Computed values

Na1 O4 Rb1 Se1 [I-4] | PBEsol | wavenumber of the lowest-lying optical phonon at the Brillouin zone centre (negative if imaginary) 31.30 cm-1
Li5 P1 S1 [P4/mmm] | PBEsol+D3(BJ) | volume 13.3 Å^3/atom
tetragonal Heusler FeRh2Sn | r2SCAN (remark: not the ground state) | mean density of states in a window of roughly ±0.4 eV centred on EF 0.760 states/eV per atom | largest normal-mode wavenumber at the simulation cell's Brillouin-zone center 228.9 cm-1 | largest on-site spin moment 3.429 μ_B
Au2 Ba1 O4 [I4_1/a] | r2SCAN | wavenumber of the lowest-lying optical phonon at the Brillouin zone centre (negative if imaginary) 87.78 cm-1 | mean κ_lat (T = 300 K) 11.06 W m-1 K-1 | κ_lat ⊥ c at 300 K 10.37 W m-1 K-1 | lattice thermal conductivity parallel to c (300 K) 12.45 W m-1 K-1 | isotropic average of the lattice thermal conductivity tensor at 300 K in the absence of isotopic disorder 11.10 W m-1 K-1